[ωB97M-V/SMD//B3LYP-D4] aqueous reaction H2O + H8Si4 (SMILES [SiH2]1[SiH2][SiH2][SiH2]1) → SiH2(OH)(SiH2SiH2SiH3), undissociated solutes at 1 mol L⁻¹ in pure water, no explicit solvent molecules (remark: checked against only a few measurements): reaction free energy at 25 °C = -95.0 kJ/mol, Δ_rE (electronic) = -118.6 kJ/mol
[PBE0-D3(BJ)/SMD//B3LYP-D4] formation of H2O and P(O)(OH)2(OGeH3) from H3PO4 and GeH3(OH) in aqueous solution, undissociated solutes at 1 mol L⁻¹ in pure water, no explicit solvent molecules (remark: checked against only a few measurements): reaction free energy at 25 °C = -11.2 kJ/mol
[r2SCAN-D4/SMD//B3LYP-D4] aqueous reaction Si(OH)2(OSiH3)(CH=CH2) + H3PO4 → Si(OH)2(CH=CH2)(OP(O)(OH)2) + SiH3(OH), undissociated solutes at 1 mol L⁻¹ in pure water, no explicit solvent molecules (remark: checked against only a few measurements): reaction free energy at 25 °C = 9.9 kJ/mol
[ωB97M-V/C-PCM//B3LYP-D4] formation of TeBr(GeH3) and GeH2Br(OH) from Br2 and Te(GeH3)(GeH2OH) in aqueous solution, undissociated solutes at 1 mol L⁻¹ in pure water, no explicit solvent molecules (remark: checked against only a few measurements): reaction free energy at 25 °C = -139.1 kJ/mol
[r2SCAN-D4/SMD//B3LYP-D4] aqueous reaction HF + H8OSi4 (SMILES O[SiH]1[SiH2][SiH2][SiH2]1) → SiHF(OH)(SiH2SiH2SiH3), undissociated solutes at 1 mol L⁻¹ in pure water, no explicit solvent molecules (remark: checked against only a few measurements; the continuum hydrates HF too weakly): reaction free energy at 25 °C = -157.0 kJ/mol
[r2SCAN-D4/SMD//B3LYP-D4] the aqueous reaction Si(OCH3)3(CH2OC(O)(C(CH3)(=CH2))) + H2O → Si(OH)(OCH3)2(CH2OC(O)(C(CH3)(=CH2))) + CH3OH, undissociated molecules at 1 mol/L in pure water, no explicit solvent (remark: checked against only a few measurements): reaction free energy at 25 °C = -14.8 kJ/mol
[r2SCAN-D4/SMD//B3LYP-D4] aqueous reaction HOOCCOOH + In(OH)2(OGa(OH)2(H2O))(H2O) → Ga(OH)2(OC(O)(C(O)(OH)))(H2O) + In(OH)3(H2O), undissociated solutes at 1 mol L⁻¹ in pure water, no explicit solvent molecules (remark: checked against only a few measurements): reaction free energy at 25 °C = 12.6 kJ/mol
[DLPNO-CCSD(T)/CBS//B3LYP-D4 plus ωB97M-V/SMD solvation] aqueous reaction CH3C(O)OOH + H16Si10 (SMILES [SiH2]1[SiH]2[SiH2][SiH]3[SiH2][SiH]1[SiH2][SiH]([SiH2]2)[SiH2]3) → CH3COOH + H16OSi10 (SMILES O[Si]12[SiH2][SiH]3[SiH2][SiH]([SiH2][SiH]([SiH2]3)[SiH2]1)[SiH2]2), undissociated solutes at 1 mol L⁻¹ in pure water, no explicit solvent molecules (remark: checked against only a few measurements): reaction free energy at 25 °C = -405.0 kJ/mol
[r2SCAN-D4/SMD//B3LYP-D4] formation of CH3COOH and Si(OH)(SiH3)(OSiH3)2 from CH3C(O)OOH and SiH(SiH3)(OSiH3)2 in aqueous solution, undissociated solutes at 1 mol L⁻¹ in pure water, no explicit solvent molecules (remark: checked against only a few measurements): reaction free energy at 25 °C = -440.7 kJ/mol
[LC-ωPBE-D3(BJ)/SMD//B3LYP-D4] reaction H2O2 + Zn(OH)(OGa(OH)2(H2O))(H2O)2 → Zn(OH)(OOH)(H2O)2 + Ga(OH)3(H2O) in water, undissociated solutes at 1 mol L⁻¹ in pure water, no explicit solvent molecules (remark: checked against only a few measurements): reaction free energy at 25 °C = 73.0 kJ/mol
[ωB97M-V/C-PCM//B3LYP-D4] the aqueous reaction Si(NH2)3(N(CH3)2) + HF → CH3(NHCH3) + SiF(NH2)3, undissociated molecules at 1 mol/L in pure water, no explicit solvent (remark: checked against only a few measurements): reaction free energy at 25 °C = -104.2 kJ/mol
[PBE0-D3(BJ)/SMD//B3LYP-D4] the aqueous reaction HCl + SiH2(SiH3)2 → H2 + SiHCl(SiH3)2, undissociated molecules at 1 mol/L in pure water, no explicit solvent (remark: checked against only a few measurements): reaction free energy at 25 °C = -56.0 kJ/mol
[PBE0-D3(BJ)/SMD//B3LYP-D4] SiF(OSiH3)3 + H2SO4 → SiF(OSiH3)2(OS(O)2(OH)) + SiH3(OH) in water, undissociated solutes at 1 mol L⁻¹ in pure water, no explicit solvent molecules (remark: checked against only a few measurements): reaction free energy at 25 °C = 33.0 kJ/mol
[ωB97M-V/C-PCM//B3LYP-D4] the aqueous reaction H3PO4 + Hf(OH)3(NHHf(OH)3) → P(O)(OH)2(OHf(OH)3) + Hf(OH)3(NH2), undissociated molecules at 1 mol/L in pure water, no explicit solvent (remark: checked against only a few measurements): reaction free energy at 25 °C = -51.2 kJ/mol
[ωB97M-V/C-PCM//B3LYP-D4] H2SO4 + SiF2(OH)(OSiH3) → SiF2(OH)(OS(O)2(OH)) + SiH3(OH) in water, undissociated solutes at 1 mol L⁻¹ in pure water, no explicit solvent molecules (remark: checked against only a few measurements): reaction free energy at 25 °C = 39.0 kJ/mol
[ωB97M-V/C-PCM//B3LYP-D4] the aqueous reaction H3PO4 + In(OH)2(OGa(OH)2(H2O))(H2O) → P(O)(OH)2(OIn(OH)2(H2O)) + Ga(OH)3(H2O), undissociated molecules at 1 mol/L in pure water, no explicit solvent (remark: checked against only a few measurements): reaction free energy at 25 °C = 4.4 kJ/mol
[ωB97M-V/C-PCM//B3LYP-D4] formation of GeH3(OH) and GeFCl2(OH) from HF and GeCl2(OH)(OGeH3) in aqueous solution, undissociated solutes at 1 mol L⁻¹ in pure water, no explicit solvent molecules (remark: checked against only a few measurements): reaction free energy at 25 °C = -7.1 kJ/mol
[DLPNO-CCSD(T)/CBS//B3LYP-D4 plus ωB97M-V/SMD solvation] formation of Si(OH)2(NH2)2 and SiH3(OH) from Si(OH)(NH2)2(OSiH3) and H2O in aqueous solution, undissociated solutes at 1 mol L⁻¹ in pure water, no explicit solvent molecules (remark: checked against only a few measurements): reaction free energy at 25 °C = 8.4 kJ/mol
[LC-ωPBE-D3(BJ)/SMD//B3LYP-D4] formation of SiF(OSiH3)3 and H2O from HF and Si(OH)(OSiH3)3 in aqueous solution, undissociated solutes at 1 mol L⁻¹ in pure water, no explicit solvent molecules (remark: checked against only a few measurements; the continuum hydrates HF too weakly): reaction free energy at 25 °C = -30.3 kJ/mol
[PBE0-D3(BJ)/SMD//B3LYP-D4] aqueous reaction HF + Si(OH)3(OSi(OH)2(NHSiH3)) → SiH3(NH2) + Si(OH)3(OSiF(OH)2), undissociated solutes at 1 mol L⁻¹ in pure water, no explicit solvent molecules (remark: checked against only a few measurements; the continuum hydrates HF too weakly): reaction free energy at 25 °C = -64.0 kJ/mol
[r2SCAN-D4/SMD//B3LYP-D4] aqueous reaction H8N4Si2 (SMILES N[Si]1(N)N[SiH2]N1) + H3PO4 → Si(NH2)2(NHSiH2NH2)(OP(O)(OH)2), undissociated solutes at 1 mol L⁻¹ in pure water, no explicit solvent molecules (remark: checked against only a few measurements): reaction free energy at 25 °C = -134.0 kJ/mol
[PBE0-D3(BJ)/SMD//B3LYP-D4] formation of SiH3(NH2) and SiF3(NH2) from HF and SiF2(NH2)(NHSiH3) in aqueous solution, undissociated solutes at 1 mol L⁻¹ in pure water, no explicit solvent molecules (remark: checked against only a few measurements; the continuum hydrates HF too weakly): reaction free energy at 25 °C = -54.3 kJ/mol
[LC-ωPBE-D3(BJ)/SMD//B3LYP-D4] aqueous reaction H9FN6Si4 (SMILES F[Si]12N[SiH]3N[SiH](N[SiH](N3)N1)N2) + H3PO4 → H12FN6O4PSi4 (SMILES N[SiH]1N[SiH]2N[SiH](N1)N[Si](F)(OP(=O)(O)O)N2), undissociated solutes at 1 mol L⁻¹ in pure water, no explicit solvent molecules (remark: checked against only a few measurements): reaction free energy at 25 °C = -144.0 kJ/mol
[LC-ωPBE-D3(BJ)/SMD//B3LYP-D4] the aqueous reaction CH3C(O)OOH + SiHF(SiH3)2 → CH3COOH + SiHF(SiH3)(OSiH3), undissociated molecules at 1 mol/L in pure water, no explicit solvent (remark: checked against only a few measurements): reaction free energy at 25 °C = -520.7 kJ/mol
[DLPNO-CCSD(T)/CBS//B3LYP-D4 plus ωB97M-V/SMD solvation] the aqueous reaction CH3C(O)OOH + SiH(OH)(GeH3)2 → CH3COOH + Si(OH)2(GeH3)2, undissociated molecules at 1 mol/L in pure water, no explicit solvent (remark: checked against only a few measurements): reaction free energy at 25 °C = -444.6 kJ/mol
[DLPNO-CCSD(T)/CBS//B3LYP-D4 plus ωB97M-V/SMD solvation] the aqueous reaction H15FSi10 (SMILES F[Si]12[SiH2][SiH]3[SiH2][SiH]([SiH2][SiH]([SiH2]3)[SiH2]1)[SiH2]2) + H2O → H17FOSi10 (SMILES O[Si]1(F)[SiH2][SiH]2[SiH2][SiH]([SiH3])[SiH2][SiH]([SiH2]2)[SiH2]1), undissociated molecules at 1 mol/L in pure water, no explicit solvent (remark: checked against only a few measurements): reaction free energy at 25 °C = -49.3 kJ/mol
[PBE0-D3(BJ)/SMD//B3LYP-D4] formation of Si(CH3)(OOH)(OSiH3)2 and SiH3(OH) from Si(CH3)(OSiH3)3 and H2O2 in aqueous solution, undissociated solutes at 1 mol L⁻¹ in pure water, no explicit solvent molecules (remark: checked against only a few measurements): reaction free energy at 25 °C = 31.3 kJ/mol
[LC-ωPBE-D3(BJ)/SMD//B3LYP-D4] the aqueous reaction HCl + Hf(OH)3(NH2) → NH3 + HfCl(OH)3, undissociated molecules at 1 mol/L in pure water, no explicit solvent (remark: checked against only a few measurements): reaction free energy at 25 °C = -119.9 kJ/mol
[DLPNO-CCSD(T)/CBS//B3LYP-D4 plus ωB97M-V/SMD solvation] solution-phase process H2O + [SiH2(OH)(BH3)]⁻ → SiH2(OH)2 + [BH4]⁻ (solvent: water), undissociated solutes at 1 mol L⁻¹ in pure water, no explicit solvent molecules (remark: checked against only a few measurements): reaction free energy at 25 °C = -99.8 kJ/mol
[PBE0-D3(BJ)/SMD//B3LYP-D4] formation of H2O and Si(OH)(OSiH3)3 from H2O2 and SiH(OSiH3)3 in aqueous solution, undissociated solutes at 1 mol L⁻¹ in pure water, no explicit solvent molecules (remark: checked against only a few measurements): reaction free energy at 25 °C = -436.6 kJ/mol
[r2SCAN-D4/SMD//B3LYP-D4] formation of SiF2(GeH3)(OGeH3) and H2O from SiF2(GeH3)2 and H2O2 in aqueous solution, undissociated solutes at 1 mol L⁻¹ in pure water, no explicit solvent molecules (remark: checked against only a few measurements): reaction free energy at 25 °C = -466.4 kJ/mol
[ωB97M-V/C-PCM//B3LYP-D4] reaction NH3 + In(OH)2(OIn(OH)2(H2O))(H2O) → In(OH)2(NH2)(H2O) + In(OH)3(H2O) in water, undissociated solutes at 1 mol L⁻¹ in pure water, no explicit solvent molecules (remark: checked against only a few measurements): reaction free energy at 25 °C = 4.2 kJ/mol